Simulation summary

HSE06 hybrid DFT gives Ba$_2$Al$_2$O$_5$ (space group P4/mmm, #123) (at p = 10 GPa) a computed lowest direct bandgap of 2.658 eV.

DFT (PBEsol) gives Ba$_5$Bi$_2$OSe (space group P4/mmm, #123) a K$_0$ of 36 GPa.